First-principles data

Within r²SCAN, Th2OsSi3 (Fmmm) is found to have an average Bader volume of Th of 22.1 Å3, an average Bader volume of Os of 24.9 Å3 and an average Bader volume of Si of 18.5 Å3.

ScAg2Ga (P63/mmc) was studied in r²SCAN, where its average Bader volume of Sc equals 12.1 Å3, its average Bader volume of Ag equals 21.7 Å3 and its average Bader volume of Ga equals 18.6 Å3.

LaNi₂In₂ (C2/m) was studied in r²SCAN, where its average Bader volume of La equals 23.1 Å3, its average Bader volume of Ni equals 16.2 Å3 and its average Bader volume of In equals 23.6 Å3.

Within r2SCAN+U, TiTaO₄ (Cmm2) is found to have an average Bader volume of Ti of 8.2 Å3, an average Bader volume of Ta of 9.0 Å3 and an average Bader volume of O of 12.8 Å3.

Within r²SCAN, LiPt₂CdH (P4/mmm) is found to have an average Bader volume of Li of 3.2 Å3, an average Bader volume of Pt of 20.5 Å3, an average Bader volume of Cd of 16.5 Å3 and an average Bader volume of H of 3.3 Å3.

Sc₄NiRh₂Pd (R3̄m) was studied in r²SCAN, where its average Bader volume of Sc equals 10.5 Å3, its average Bader volume of Ni equals 19.3 Å3, its average Bader volume of Rh equals 24.7 Å3 and its average Bader volume of Pd equals 22.8 Å3.

WFePd14 (P4/mmm) was studied in r²SCAN, where its average Bader volume of W equals 13.5 Å3, its average Bader volume of Fe equals 10.6 Å3 and its average Bader volume of Pd equals 15.2 Å3.

Within r²SCAN, CsCl-type PdBe is found to have an average Bader volume of Pd of 19.8 Å3 and an average Bader volume of Be of 2.4 Å3.

Within r2SCAN+rVV10, Cs₃Cu₂Br₅ (Pnma) is found to have an average Bader volume of Cs of 38.3 Å3, an average Bader volume of Cu of 15.1 Å3 and an average Bader volume of Br of 39.6 Å3.

Sc₃SbN₂ (P6₃/mmc) was studied in r²SCAN, where its average Bader volume of Sc equals 10.0 Å3, its average Bader volume of Sb equals 29.5 Å3 and its average Bader volume of N equals 15.0 Å3.

Ca₂NiRh₃Sn₄ (P4̄m2) was studied in r²SCAN, where its average Bader volume of Ca equals 14.7 Å3, its average Bader volume of Ni equals 17.4 Å3, its average Bader volume of Rh equals 24.4 Å3 and its average Bader volume of Sn equals 22.8 Å3.

Within r²SCAN, YbMn₂ (Ama2) is found to have an average Bader volume of Yb of 17.8 Å3 and an average Bader volume of Mn of 21.3 Å3.